Computed values

α-alumina (space group R-3c), Zn_Al-Ga_Al, charge -1, atom: O with 2 Al at 1.80 to 1.88 Å, 1 Zn at 1.94 Å and 1 Ga at 2.00 Å, 1.9 Å from the defect | r2SCAN ΔSCF (remark: such values missed their lab check) | O 1s BE shift vs. pristine crystal -0.88 eV | O 1s initial-state CLS vs. defect-free bulk -0.64 eV | screening contribution to the O 1s binding-energy shift with respect to the pristine crystal -0.24 eV